Computed values

- amorphous InGaZnO4 quenched at 3 K/ps, O atom (bonded to 1 In, 1 Ga and 1 Zn; 3.76 Å from the defect) at interstitial H (charge -1; as a hydroxyl; nearest metals Zn at 2.3 Å, Zn at 2.5 Å, In at 2.6 Å, In at 2.6 Å and Ga at 3.0 Å): r2SCAN meta-GGA (remark: such values missed their lab check; a learned potential made the glass; it may ionize in a larger cell; metals trap two of the electrons, and in HSE06 such forms are almost never as stable as charge +1) C_Q(¹⁷O) 4.63 MHz, η (EFG) 0.85